Calculated properties

Crystal & Case & Theory & Remark & Initial-state contribution to the In 1s binding energy shift from the average over In atoms in the defect-free film [eV] & In 1s binding energy shift in the initial-state approximation, relative to the same atom without the defect [eV] \\
\hline
InGaZnO4 (amorphous, quench rate = 270 K/ps) & In atom (with a share of the trapped electrons; neighbours O at 2.10, 2.14, 2.27, 2.28 and 2.35 Å; nearest metal Ga at 3.02 Å; 2.06 Å from the defect) at an O vacancy (charge 0; the missing O was bonded to 2 In and 1 Ga; nearest metals In at 1.7 Å, In at 2.1 Å, Ga at 2.4 Å, Ga at 3.1 Å and Ga at 3.4 Å) & DFT-r2SCAN & not checked against measurements; a learned potential made the glass; the structure isn't a minimum in HSE06; with the core hole its sign may differ & 0.28 & 0.47 \\